DFT results

- BH2F(ads) on Mo(321): RPBE//rev-vdW-DF2 (remark: the same calculation in rev-vdW-DF2 missed its lab check on binding energies) harmonic Gibbs free energy of adsorption at 10 Pa and 200 °C -0.19 eV, harmonic Gibbs free energy of adsorption at 10 Pa and 300 °C 0.06 eV, harmonic Gibbs free energy of adsorption at 10 Pa and 400 °C 0.30 eV
- SiH4 adspecies on the Si termination of TaSi2(10-12): rev-vdW-DF2 (remark: this method missed its lab check on binding energies; some starts fell apart, so it may be short-lived) harmonic Gibbs free energy of adsorption at 10 Pa and 200 °C 0.35 eV, harmonic Gibbs free energy of adsorption at 10 Pa and 300 °C 0.59 eV, harmonic Gibbs free energy of adsorption at 10 Pa and 400 °C 0.83 eV
- SiO adspecies on the Al termination of Al3Ta(110): r2SCAN+rVV10//rev-vdW-DF2 (remark: the same calculation in rev-vdW-DF2 missed its lab check on binding energies) harmonic Gibbs free energy of adsorption at 10 Pa and 200 °C -1.29 eV, harmonic Gibbs free energy of adsorption at 10 Pa and 300 °C -1.04 eV, harmonic Gibbs free energy of adsorption at 10 Pa and 400 °C -0.80 eV
- TiI4/Ti5Si3(0001) with mixed Si/Ti termination: optB88-vdW//rev-vdW-DF2 (remark: the same calculation in rev-vdW-DF2 missed its lab check on binding energies; its magnetic state may differ from rev-vdW-DF2's; the program warned about an electronic state; some starts fell apart, so it may be short-lived) harmonic Gibbs free energy of adsorption at 10 Pa and 200 °C -2.15 eV, harmonic Gibbs free energy of adsorption at 10 Pa and 300 °C -1.87 eV, harmonic Gibbs free energy of adsorption at 10 Pa and 400 °C -1.60 eV
- CH3NH2/TiN(100) with mixed N/Ti termination: optB88-vdW//rev-vdW-DF2 (remark: the same calculation in rev-vdW-DF2 missed its lab check on binding energies) harmonic Gibbs free energy of adsorption at 10 Pa and 200 °C 0.18 eV, harmonic Gibbs free energy of adsorption at 10 Pa and 300 °C 0.42 eV, harmonic Gibbs free energy of adsorption at 10 Pa and 400 °C 0.66 eV
- AlH2I/RhAl(110) with mixed Al/Rh termination: optB88-vdW//rev-vdW-DF2 (remark: the same calculation in rev-vdW-DF2 missed its lab check on binding energies; a bond is so stretched that an adsorbate may be little more than its pieces; some starts fell apart, so it may be short-lived) harmonic Gibbs free energy of adsorption at 10 Pa and 200 °C -1.80 eV, harmonic Gibbs free energy of adsorption at 10 Pa and 300 °C -1.55 eV, harmonic Gibbs free energy of adsorption at 10 Pa and 400 °C -1.31 eV
- Al(EtCp)I2 adsorbed on Al/Ir-terminated IrAl(110): r2SCAN+rVV10//rev-vdW-DF2 (remark: the same calculation in rev-vdW-DF2 missed its lab check on binding energies) harmonic Gibbs free energy of adsorption at 10 Pa and 200 °C -2.59 eV, harmonic Gibbs free energy of adsorption at 10 Pa and 300 °C -2.27 eV, harmonic Gibbs free energy of adsorption at 10 Pa and 400 °C -1.95 eV
- AlH2(N,N′-dimethylacetamidinate) adsorbed on Al/Co-terminated CoAl(110), Me-amd: N,N'-dimethylacetamidinate: rev-vdW-DF2 (remark: this method missed its lab check on binding energies) harmonic Gibbs free energy of adsorption at 10 Pa and 200 °C -2.36 eV, harmonic Gibbs free energy of adsorption at 10 Pa and 300 °C -2.09 eV, harmonic Gibbs free energy of adsorption at 10 Pa and 400 °C -1.83 eV
- SiH3Cl on (110)-oriented tetragonal MoSi2 with a mixed Mo/Si terminating layer: RPBE//rev-vdW-DF2 (remark: the same calculation in rev-vdW-DF2 missed its lab check on binding energies) harmonic Gibbs free energy of adsorption at 10 Pa and 200 °C 0.50 eV, harmonic Gibbs free energy of adsorption at 10 Pa and 300 °C 0.74 eV, harmonic Gibbs free energy of adsorption at 10 Pa and 400 °C 0.99 eV
- CH3CH2CH3 adsorbed on Al/Ni-terminated NiAl(110): rev-vdW-DF2 (remark: this method missed its lab check on binding energies) harmonic Gibbs free energy of adsorption at 10 Pa and 200 °C 0.78 eV, harmonic Gibbs free energy of adsorption at 10 Pa and 300 °C 0.99 eV, harmonic Gibbs free energy of adsorption at 10 Pa and 400 °C 1.20 eV
- SiCl3N(CH3)2/NiSi(111) with mixed Ni/Si termination: r2SCAN+rVV10//rev-vdW-DF2 (remark: the same calculation in rev-vdW-DF2 missed its lab check on binding energies) harmonic Gibbs free energy of adsorption at 10 Pa and 200 °C 0.59 eV, harmonic Gibbs free energy of adsorption at 10 Pa and 300 °C 0.88 eV, harmonic Gibbs free energy of adsorption at 10 Pa and 400 °C 1.17 eV
- MoOI3 adspecies on the Si termination of Mo3Si(110): optB88-vdW//rev-vdW-DF2 (remark: the same calculation in rev-vdW-DF2 missed its lab check on binding energies) harmonic Gibbs free energy of adsorption at 10 Pa and 200 °C -2.53 eV, harmonic Gibbs free energy of adsorption at 10 Pa and 300 °C -2.22 eV, harmonic Gibbs free energy of adsorption at 10 Pa and 400 °C -1.90 eV
- CH3NCH2 adsorbed on Al-terminated θ-CuAl2(001): RPBE//rev-vdW-DF2 (remark: the same calculation in rev-vdW-DF2 missed its lab check on binding energies) harmonic Gibbs free energy of adsorption at 10 Pa and 200 °C -0.19 eV, harmonic Gibbs free energy of adsorption at 10 Pa and 300 °C 0.09 eV, harmonic Gibbs free energy of adsorption at 10 Pa and 400 °C 0.36 eV
- HCN(ads) on Ir(211): RPBE//rev-vdW-DF2 (remark: the same calculation in rev-vdW-DF2 missed its lab check on binding energies) harmonic Gibbs free energy of adsorption at 10 Pa and 200 °C -0.23 eV, harmonic Gibbs free energy of adsorption at 10 Pa and 300 °C 0.02 eV, harmonic Gibbs free energy of adsorption at 10 Pa and 400 °C 0.26 eV
- CH3CCH/HfN(100) with mixed Hf/N termination: optB88-vdW//rev-vdW-DF2 (remark: the same calculation in rev-vdW-DF2 missed its lab check on binding energies; the program warned about an electronic state) harmonic Gibbs free energy of adsorption at 10 Pa and 200 °C -0.62 eV, harmonic Gibbs free energy of adsorption at 10 Pa and 300 °C -0.37 eV, harmonic Gibbs free energy of adsorption at 10 Pa and 400 °C -0.12 eV
- Al(N(CH3)2)2Cp adsorbed on Al-terminated RuAl(100): rev-vdW-DF2 (remark: this method missed its lab check on binding energies) harmonic Gibbs free energy of adsorption at 10 Pa and 200 °C -1.44 eV, harmonic Gibbs free energy of adsorption at 10 Pa and 300 °C -1.08 eV, harmonic Gibbs free energy of adsorption at 10 Pa and 400 °C -0.72 eV
- tmeda adsorbed on Si-terminated CoSi2(111), tmeda: tetramethylethylenediamine: r2SCAN+rVV10//rev-vdW-DF2 (remark: the same calculation in rev-vdW-DF2 missed its lab check on binding energies) harmonic Gibbs free energy of adsorption at 10 Pa and 200 °C -0.32 eV, harmonic Gibbs free energy of adsorption at 10 Pa and 300 °C -0.02 eV, harmonic Gibbs free energy of adsorption at 10 Pa and 400 °C 0.28 eV
- SiH3Cl(ads) on W(110): optB88-vdW//rev-vdW-DF2 (remark: the same calculation in rev-vdW-DF2 missed its lab check on binding energies; some starts fell apart, so it may be short-lived) harmonic Gibbs free energy of adsorption at 10 Pa and 200 °C -1.32 eV, harmonic Gibbs free energy of adsorption at 10 Pa and 300 °C -1.07 eV, harmonic Gibbs free energy of adsorption at 10 Pa and 400 °C -0.82 eV
- AlCl(ads) on Ru(0001): RPBE//rev-vdW-DF2 (remark: the same calculation in rev-vdW-DF2 missed its lab check on binding energies) harmonic Gibbs free energy of adsorption at 10 Pa and 200 °C -1.48 eV, harmonic Gibbs free energy of adsorption at 10 Pa and 300 °C -1.25 eV, harmonic Gibbs free energy of adsorption at 10 Pa and 400 °C -1.02 eV
- ZnCl2(ads) on Cu(111): r2SCAN+rVV10//rev-vdW-DF2 (remark: the same calculation in rev-vdW-DF2 missed its lab check on binding energies; some starts fell apart, so it may be short-lived) harmonic Gibbs free energy of adsorption at 10 Pa and 200 °C -0.57 eV, harmonic Gibbs free energy of adsorption at 10 Pa and 300 °C -0.35 eV, harmonic Gibbs free energy of adsorption at 10 Pa and 400 °C -0.13 eV
- atomic Cl adsorbed on N-terminated ε-TaN(10-11): rev-vdW-DF2 (remark: this method missed its lab check on binding energies) harmonic Gibbs free energy of adsorption at 10 Pa and 200 °C -3.77 eV, harmonic Gibbs free energy of adsorption at 10 Pa and 300 °C -3.57 eV, harmonic Gibbs free energy of adsorption at 10 Pa and 400 °C -3.37 eV
- CH3NCCH2* on Si-terminated IrSi(011) (setting with b < a < c): optB88-vdW//rev-vdW-DF2 (remark: the same calculation in rev-vdW-DF2 missed its lab check on binding energies) harmonic Gibbs free energy of adsorption at 10 Pa and 200 °C -1.00 eV, harmonic Gibbs free energy of adsorption at 10 Pa and 300 °C -0.70 eV, harmonic Gibbs free energy of adsorption at 10 Pa and 400 °C -0.41 eV
- H2 adsorbed on Rh(211): r2SCAN+rVV10//rev-vdW-DF2 (remark: the same calculation in rev-vdW-DF2 missed its lab check on binding energies; the slab's lower magnetic state isn't used) harmonic Gibbs free energy of adsorption at 10 Pa and 200 °C 0.16 eV, harmonic Gibbs free energy of adsorption at 10 Pa and 300 °C 0.35 eV, harmonic Gibbs free energy of adsorption at 10 Pa and 400 °C 0.54 eV
- SiCl3I adsorbed on Si-terminated NiSi2(111): r2SCAN+rVV10//rev-vdW-DF2 (remark: the same calculation in rev-vdW-DF2 missed its lab check on binding energies) harmonic Gibbs free energy of adsorption at 10 Pa and 200 °C 0.77 eV, harmonic Gibbs free energy of adsorption at 10 Pa and 300 °C 1.02 eV, harmonic Gibbs free energy of adsorption at 10 Pa and 400 °C 1.27 eV
- SiH4(ads) on Co(0001): optB88-vdW//rev-vdW-DF2 (remark: the same calculation in rev-vdW-DF2 missed its lab check on binding energies; some starts fell apart, so it may be short-lived) harmonic Gibbs free energy of adsorption at 10 Pa and 200 °C -0.68 eV, harmonic Gibbs free energy of adsorption at 10 Pa and 300 °C -0.46 eV, harmonic Gibbs free energy of adsorption at 10 Pa and 400 °C -0.25 eV
- SiH3OCH(CH2N(CH3)2)(CH3) surface species on (100)-oriented, Ni-terminated delta-Ni2Si (axes chosen so that b < a < c): rev-vdW-DF2 (remark: this method missed its lab check on binding energies; some starts fell apart, so it may be short-lived) harmonic Gibbs free energy of adsorption at 10 Pa and 200 °C -1.58 eV, harmonic Gibbs free energy of adsorption at 10 Pa and 300 °C -1.27 eV, harmonic Gibbs free energy of adsorption at 10 Pa and 400 °C -0.95 eV
- N(CH3)3 adsorbed on Al-terminated Al3Ti(110): optB88-vdW//rev-vdW-DF2 (remark: the same calculation in rev-vdW-DF2 missed its lab check on binding energies) harmonic Gibbs free energy of adsorption at 10 Pa and 200 °C 0.18 eV, harmonic Gibbs free energy of adsorption at 10 Pa and 300 °C 0.43 eV, harmonic Gibbs free energy of adsorption at 10 Pa and 400 °C 0.68 eV
- SiCl2I2 adsorbed on the TiSi2 (131) facet terminated by silicon and titanium (C54 structure, a axis shortest, c axis longest): r2SCAN+rVV10//rev-vdW-DF2 (remark: the same calculation in rev-vdW-DF2 missed its lab check on binding energies; an adsorbate has partly split; some starts fell apart, so it may be short-lived) harmonic Gibbs free energy of adsorption at 10 Pa and 200 °C -1.22 eV, harmonic Gibbs free energy of adsorption at 10 Pa and 300 °C -0.96 eV, harmonic Gibbs free energy of adsorption at 10 Pa and 400 °C -0.71 eV
- Co(CH2CHCH2)(CO)3/CoSi(100) with mixed Co/Si termination: rev-vdW-DF2 (remark: this method missed its lab check on binding energies; some starts fell apart, so it may be short-lived) harmonic Gibbs free energy of adsorption at 10 Pa and 200 °C -0.48 eV, harmonic Gibbs free energy of adsorption at 10 Pa and 300 °C -0.16 eV, harmonic Gibbs free energy of adsorption at 10 Pa and 400 °C 0.15 eV
- SiCl3I on Si-terminated TiSi(210) (b < c < a setting): rev-vdW-DF2 (remark: this method missed its lab check on binding energies) harmonic Gibbs free energy of adsorption at 10 Pa and 200 °C 0.43 eV, harmonic Gibbs free energy of adsorption at 10 Pa and 300 °C 0.68 eV, harmonic Gibbs free energy of adsorption at 10 Pa and 400 °C 0.93 eV
- MeCpH adsorbed on Si-terminated PtSi(011) (axes b < a < c), MeCpH: 1-methylcyclopentadiene: rev-vdW-DF2 (remark: this method missed its lab check on binding energies) harmonic Gibbs free energy of adsorption at 10 Pa and 200 °C -0.70 eV, harmonic Gibbs free energy of adsorption at 10 Pa and 300 °C -0.40 eV, harmonic Gibbs free energy of adsorption at 10 Pa and 400 °C -0.11 eV
- SiBr3Cl adsorbed on Si-terminated tetragonal WSi2(112): r2SCAN+rVV10//rev-vdW-DF2 (remark: the same calculation in rev-vdW-DF2 missed its lab check on binding energies) harmonic Gibbs free energy of adsorption at 10 Pa and 200 °C 0.78 eV, harmonic Gibbs free energy of adsorption at 10 Pa and 300 °C 1.03 eV, harmonic Gibbs free energy of adsorption at 10 Pa and 400 °C 1.29 eV